Simulation summary

| Formula | Space group | System | Theory | Remark | Result |
|---|---|---|---|---|---|
| Al | Fm-3m | free-standing 1.15 nm thick (111) film, 5 atomic layers | RPBE on rescaled r2SCAN geometries | - | density of states at the Fermi level 0.442 states/(eV atom) |
| N on O's site in amorphous In-Zn oxide (In:Zn = 1:5) | - | at an O site originally bonded to Zn at 1.98 Å, Zn at 2.01 Å, In at 2.16 Å, In at 2.23 Å | DD-PBE0 | a learned potential made the glass; not checked against measurements, and a related check on crystals missed; a single hole may be bound too weakly; one site in one model | effective electron–electron correlation energy U -0.07 eV |
| Si0.5Ge0.5(100)-(2×1), with one H on each dimer atom, after replacing 0.8 H per nm² by I | - | 1.23 nm² cell | HSE06//r2SCAN+rVV10 | one random arrangement of the alloy; r2SCAN+rVV10 missed its lab check on level shifts | modification-induced vacuum level shift, measured against the potential deep inside the slab 0.31 eV |
| gas-phase dissociative electron attachment e⁻ + c-C4H8 → C4H7 (SMILES [CH]1CCC1) + H⁻ | - | parent molecule: cyclobutane | r2SCAN-D4//ωB97X-D3(BJ) | not checked against measurements | reaction threshold energy from thermochemistry at 0 K 3.27 eV |
| bare ruthenium(0001) | - | reaction Hf(OiPr)4 → C12H27HfO4* + H* (by C-H scission; Hf(OiPr)4 = tetraisopropoxohafnium) at a full inhibitor layer of butanethiol (bound by BuSH → C4H9S* + ½ H2; 5.7 per nm²), less one molecule per cell,, supercell area 1.57 nm², p$_{gas}$ = 10 Pa | transition-state theory on r2SCAN+rVV10 | not checked against measurements; an unconfirmed saddle; with estimated vibrations | E$_{a}$(from adsorbed state, 250 °C) in the Arrhenius rate law 0.95 eV; log10 of the pre-exponential factor for the reaction from the adsorbed state in s⁻¹ at 250 °C 11.4; log10 of the first-order rate constant for reaction of the adsorbed species, in s⁻¹, at 250 °C 2.2; log10 of the rate constant of the reverse reaction in s⁻¹ at 250 °C 9.0; log10 of the reaction probability per impingement at T = 250 °C -8.7 |
| gaseous CoOCl | - | name: chlorooxocobalt | r2SCAN-D4//ωB97X-D3(BJ) | not checked against measurements; the double hybrid and the other functionals disagree | IP_vert 10.90 eV |
| melt-quenched amorphous InGaZnO$_{4}$ (quench rate 3 K/ps) | - | nearest metal to an H on metal at an O vacancy holding one H (charge -1; with two electrons trapped on metals) | HSE06 ΔSCF on r2SCAN geometries | not checked against measurements; a learned potential made the glass; without the cell's charged background, about 0.2 eV higher per unit of positive charge; some sites may ionize in a larger cell; most sites are probably less stable than at charge +1 | Zn 2p binding energy minus its mean value in the defect-free film (averaged over 7 Zn sites) 0.06 eV; lowest Zn 2p chemical shift from the mean zinc binding energy in the defect-free film (7 sites where the atom is zinc) -0.49 eV; shift in Zn 2p core-electron binding energy (ΔCEBE) from the Zn average of the film without defects, maximum of 7 zinc sites 0.24 eV |
| In$_{2}$O$_{3}$ in the amorphous state | - | O atom (of a hydroxyl; neighbours In at 2.18 Å (which has 5 O), In at 2.19 Å (5 O), In at 2.29 Å (7 O); H at 1.001 Å; 1.0 Å from the defect) at interstitial H (charge +1; as a hydroxyl; nearest metals In at 2.5 Å, In at 2.5 Å, In at 2.7 Å, In at 2.8 Å and In at 2.9 Å) | r2SCAN | not checked against measurements; a learned potential made the glass; without the cell's charged background, about 0.2 eV higher per unit of positive charge; with the core hole its sign may differ | O 1s BE shift (initial state only) vs. mean O BE of the defect-free film 0.74 eV; O 1s BE shift (initial state only, same atom, defective minus pristine) 1.27 eV |
| the 180° domain wall on (10-10) in R3c LiNbO3 | - | the X wall, at -2% biaxial strain across the polar axis | r2SCAN+rVV10 | - | wall width 2ξ of a tanh profile 1.9 angstrom |
| zinc oxide | P6$_{3}$mc, #186 | WZ, (10$\bar{1}$0)[0001] shear loading, other σ$_{ij}$ = 0 | r2SCAN | - | volumetric strain at a shear strain of 1.4% 0.0 %; volumetric strain at a shear strain of 3.5% -0.1 %; volumetric strain at a shear strain of 7% -0.2 %; volumetric strain at a shear strain of 10.5% -0.5 %; volumetric strain at a shear strain of 14% -0.9 %; volumetric strain at a shear strain of 17.5% -1.4 % |
| Ti-site co-substituted SrTiO$_{3}$ perovskite (1 Zn + 2 Ta, 8-f.u. cell) | - | minimum-energy configuration among those sampled, fully optimized, P1 symmetry, a ≤ b ≤ c in pseudocubic notation | r2SCAN+rVV10 | not checked against measurements; its symmetry isn't settled | lattice constant a 3.912 angstrom; unit-cell dimension b 3.912 angstrom; lattice constant c 3.977 angstrom; unit-cell volume per formula unit (V/Z) 60.87 Å³; avg. ∠M–X–M (X = anion linking MX₆ octahedra) 171.2 deg |
| Y$_{3}$Ni$_{6}$Ga$_{2}$ | Im$\bar{3}$m, #229 | r2SCAN lattice parameters and atomic positions | r2SCAN + Boltzmann transport with a constant mean free path | not checked against measurements | transverse orbital magnetoresistance Δρ/ρ at Bλ = 100 T nm (averaged over three axes) 4.7 %; transverse orbital magnetoresistance Δρ/ρ at Bλ = 1000 T nm (averaged over three axes) 96 %; ordinary (orbital) longitudinal magnetoresistance averaged over three axes at a field–mean-free-path product of 100 T nm 2.5 %; ordinary (orbital) longitudinal magnetoresistance averaged over three axes at a field–mean-free-path product of 1000 T nm 31 % |
| interstitial Ir in amorphous Al$_{2}$O$_{3}$ | - | q = +1, mean over supercells | DD-PBE0 on r2SCAN geometries | not checked against measurements; a learned potential made the glass; a lower path may be missing; a saddle is unconfirmed | E$_{m}$ (10 Å, from lowest-energy site) 3.37 eV |
| gaseous Rh(CO)(PMe3) | - | name: carbonyl(trimethylphosphine)rhodium | PBE0-D3(BJ)//ωB97X-D3(BJ) | not checked against measurements | IP_vert 6.65 eV; adiabatic ionization potential 6.04 eV; vertical electron affinity (VEA) 0.65 eV; adiabatic EA 1.03 eV; vertical detachment energy of the anion 1.52 eV |
| solid C8H18Ge2 (SMILES [CH3][Ge]([CH3])([CH3])[C]#[C][Ge]([CH3])([CH3])[CH3]) | - | molecular crystal, space group P21/c, 2 formula units per primitive cell, hypothetical packing copied from the Si analogue | rev-vdW-DF2 | this method missed its lab check on differences between like compounds; melting and decomposition are ignored; a very soft mode may overstate the entropy and pressure; this functional's sublimation energies depend on the pseudopotentials | log10 of the vapor pressure in Pa at -50 °C -1.4; log10 of the vapor pressure in Pa at 0 °C 1.9; log10 of the vapor pressure in Pa at 25 °C 3.1; log10 of the vapor pressure in Pa at 50 °C 4.1; T$_{sub}$ at a vapor pressure of 1 Torr 278 K |
| S in place of Al at the IrAl(110) / TaN(0001) (WC-type, Ta-terminated) coincidence interface | - | substituting for Al 1.2 Å from the interface plane, one solute atom per 1.14 nm², matched at 9:16 surface cells, rotated by 5.9°, TaN strained by -0.4% and -4.2% | r2SCAN | not checked against measurements; an idealized interface, with no sites tried inside the TaN | segregation energy from substitutional solution in the IrAl bulk (negative when the solute is bound) -2.26 eV |
| gas-phase silyl group transfer between Al(CH$_{3}$)$_{3}$ and Si$_{2}$H$_{6}$ producing Al(SiH$_{3}$)(CH$_{3}$)$_{2}$ and SiH$_{3}$CH$_{3}$ | - | - | r2SCAN-D4//ωB97X-D3(BJ) | not checked against measurements | enthalpy change from reactants to products at 298 K 1.8 kJ mol⁻¹ |
| Nd-doped rocksalt AlN with 8.33% of the cation sites substituted | - | fully relaxed Al$_{44}$Nd$_{4}$N$_{48}$ supercell, one special quasi-random structure | r2SCAN+rVV10 | - | average Bader charge of Al 2.52 e; average Bader charge of Nd 1.87 e; average Bader charge of N -2.47 e |
| Al-doped rutile TiO$_{2}$ with 2 Al replacing Ti and 1 O vacancy per 16 formula units | - | lowest arrangement found, (001) film at -2% biaxial strain, space group Fmm2 | LDA | not checked against measurements; the rutile cell can't hold a distortion that may lower it | computed band gap 1.94 eV |
| clean tungsten (110) versus OH-terminated amorphous SiO$_{2}$ (4.1 OH/nm²) | - | initial uptake of methoxo(methyl)bis(methylcyclopentadienyl)hafnium after the inhibitor (dimethylamino)trimethylsilane (100 Pa; a full layer wherever it stays), precursor partial pressure 10 Pa | transition-state theory on optB88-vdW//r2SCAN+rVV10 (no better than guessing on published processes) | r2SCAN+rVV10 missed its lab check on sticking probabilities; first steps on ideal surfaces, not a film's selectivity; one patch of a glass that a learned potential made; the reference surface relaxed to a lower form; the slab has a lower form; this approach missed its lab check on selectivity; uptake on SiO2 is rough; uptake on W(110) is rough | log10(R_W(110)/R_SiO$_{2}$) for uptake at 150 °C 24.7; log10(R_W(110)/R_SiO$_{2}$) for uptake at 250 °C 20.1 |
| gaseous CF3CHFCF3 | - | name: 1,1,1,2,3,3,3-heptafluoropropane | ωB97X-D3(BJ) | - | E$_{ZPE}$ 1.377 eV |
| layered hexagonal (held flat) GaN with Sc on 50% of the cation sites | - | clamped to the wurtzite phase's (0001) plane at 0% biaxial strain, one quasi-random Ga24Sc24N48 cell | r2SCAN | not checked against measurements | a 3.383 angstrom; c 4.736 angstrom |
| Si (Fd-3m) with As on 0.781% of the Si sites (3.9×10²⁰ cm⁻³) | - | periodic array of neutral dopants, at the undoped r2SCAN lattice, no spin-orbit coupling | LAK on r2SCAN geometries | not checked against measurements | number of conduction-band electrons per donor 1 |
| Al(CH$_{3}$O)(CH$_{3}$)$_{2}$(a) → Al(CH$_{3}$)$_{2}$(a) + CH$_{3}$O(a) at the Al-terminated Al$_{3}$Ta(110) surface | - | - | rev-vdW-DF2 | this method missed its lab check | activation barrier relative to the adsorbed reactant 0.75 eV; transition-state level on the energy profile, with the gas-phase reactant as zero -1.24 eV |
| otherwise H-covered Si(001) with a (2×1) reconstruction | - | reaction Si3H8(g) → SiH(SiH3)2* + H* (dissociative adsorption) at neighbouring atoms of two dimers in one row (bare Si and bare Si), periodic surface cell, 2.36 nm² | transition-state theory on HSE06-D3(BJ)//r2SCAN+rVV10 | r2SCAN+rVV10 missed its lab check on barriers; the saddle may be that of another motion | log₁₀ of the first-order rate constant for reaction from the adsorbed state, in s⁻¹, at 1000 °C 12.1 |
| β-Ga2O3 | C2/m | Cu on Ga's site, charge +1, spin 3/2, on the Ga site with 6 O at a mean 2.00 Å, about Cs symmetry, nucleus: O with 3 Ga at 1.89 to 2.04 Å, 3.24 Å from the atom with the most spin | HSE06 | - | p-orbital spin population in the atom's PAW sphere 0.301 electrons |
| gaseous TiS | - | name: titanium monosulfide | B2GP-PLYP-D3(BJ)//ωB97X-D3(BJ) | not checked against measurements | adiabatic EA 1.23 eV; vertical detachment energy of the anion 1.30 eV |
| Ta/N co-doped ZrO$_{2}$ (antipolar o-phase, Pbca, 12.5% Ta on cation sites, 6.25% N on anion sites) | - | fully relaxed Zr$_{28}$Ta$_{4}$O$_{60}$N$_{4}$ supercell, one special quasi-random structure | r2SCAN+rVV10 | - | effective coordination number of tantalum 6.8; average length of bonds to Ta 2.077 angstrom; effective coordination number of zirconium 6.8; average length of bonds to Zr 2.150 angstrom; effective coordination number of nitrogen 3.8; average length of bonds to N 2.110 angstrom |
| formation of C* and H* from surface-bound CH on the (111) facet of Rh with preadsorbed I at an areal density of 6.0 nm⁻² | - | cell cross-section 1.01 nm^2 | rev-vdW-DF2 | not checked against measurements | reaction energy relative to isolated adsorbed species, without coadsorbate interactions 0.70 eV |
| gas-phase dissociative electron attachment e⁻ + SnCl(OMe) → Sn(OMe) + Cl⁻ | - | - | r2SCAN-D4//ωB97X-D3(BJ) | not checked against measurements | reaction threshold energy from thermochemistry at 0 K 0.64 eV |
| Zn(C$_{2}$H$_{5}$)(acac)(ads) on Ir(111) | - | acac: acetylacetonate | detailed balance with unit sticking on optB88-vdW//rev-vdW-DF2 | the same calculation in rev-vdW-DF2 missed its lab check on binding energies | log10 of the rate constant for desorption in s⁻¹ at 200 °C -5.9; log10 of the rate constant for desorption in s⁻¹ at 300 °C -1.3; log10 of the rate constant for desorption in s⁻¹ at 400 °C 2.0 |
| pseudomorphic Rh film on W(110) | - | 3 atomic layers | r2SCAN+rVV10 | - | E$_{vac}$ − E$_{F}$ 4.85 eV; shortest bond from the contact layer to a substrate W atom 2.62 angstrom; net atomic charge from Bader analysis, per first-layer atom -0.34 e; unsigned Hirshfeld spin moment per atom in the outermost layer 1.28 μ_B; d-band center of the topmost atomic layer (E$_{F}$ = 0) -1.76 eV |